Ni2Al5Se2 [R-3m] by r2SCAN -> formation energy from the elements -0.57 eV/atom